| formula | symmetry | case | theory | result |
|---|---|---|---|---|
| ScPtNS | P4/mmm | - | LDA | density of states N(E) averaged over approximately EF ± 0.2 eV 0.227 states/eV per atom; mean carrier speed at the Fermi energy 10.11 10⁵ m/s |
| RhCu7 | Fm-3m | - | WC | density of states N(E) averaged over approximately EF ± 0.2 eV 0.469 states/eV per atom |
| Mg2TaO3 | P-3m1 | - | MN15-L | density of states N(E) averaged over approximately EF ± 0.2 eV 0.142 states/eV per atom |
| La4O3 | I4/mmm | -0.5% biaxial strain in the (001) plane | MN15-L | density of states N(E) averaged over approximately EF ± 0.2 eV 0.608 states/eV per atom |